Formula; Space group; System; experiment; Functional; Remark; Calculated bandgap energy [eV]
VCo2Al; Fm-3m, #225; (110)-oriented surface, slab thickness = 4.0 Å; -; WC; -; 0.00
tetragonal ZrOS; -; (100)-oriented surface, slab thickness = 10.7 Å; -; r2SCAN+D3(BJ)-ATM; -; 1.87
HfZrTi2O8; P422, #89; -; -; HSE06; -; 4.61
SnGeO4; -; (100)-oriented film, film thickness ca. 10 Å, Miller indices {110} in the underlying tetragonal lattice, Te substitution at the outermost O positions; -; PBEsol; -; 0.00
CdHgSeTe; R3m, #160; (11-20)-oriented surface, slab thickness = 6.7 Å; -; MS2; -; 1.12
Sn2SSe3; Pc, #7; two-dimensional crystal, N = 2 layers; -; r2SCAN; -; 1.17
NiAgIn; P3m1; (11-20) surface, 4.4 Å film; -; PBEsol; -; 0.00
β-Ge3N4; P6_3/m, #176; (0001)-oriented surface, slab thickness = 7.8 Å; -; HSE06@PBE; -; 1.77
cubic BAs; F-43m, #216; -; band gap = 1.82 eV (zincblende); HSE06@PBE; -; 1.86
LiScTe2; R3m; -; -; HSE06; -; 2.07
SnGeSe2; Pmc2_1, #26; two-dimensional crystal, N = 2 layers; -; GLLB-SC; -; 1.46
KSb; P2_1/c, #14; (010)-oriented surface, slab thickness = 10.6 Å; bulk KSb (P21/c): band gap = 0.9 eV; HSE06@PBE; doubtful: the gap is so narrow that the bands may be crossed or inverted; 0.14